DFT results

BaMgRu2Ge2 [#99] by r2SCAN meta-GGA → bulk modulus B 58 GPa
NbHSe2 [R3m] by r2SCAN with spin–orbit coupling → valence-band spin splitting 2 meV, conduction band spin-splitting energy 12 meV
Ba2Ni2Ir [#166] by r2SCAN+rVV10 → main component Vzz of the EFG tensor at Ba -8.67 ×10²¹ V/m², ηQ(Ba) 0.00, abs(CQ) for Ba 49.5 MHz, highest NQR transition frequency for Ba 24.7 MHz, main component Vzz of the EFG tensor at Ni -1.66 ×10²¹ V/m², ηQ(Ni) 0.00
Ce2Ni2Zn [#71] by r2SCAN meta-GGA → main component Vzz of the EFG tensor at Ni 8.78 ×10²¹ V/m², ηQ(Ni) 0.10, abs(CQ) for Ni 34.4 MHz, highest NQR transition frequency for Ni 17.2 MHz, main component Vzz of the EFG tensor at Zn 5.77 ×10²¹ V/m², ηQ(Zn) 0.70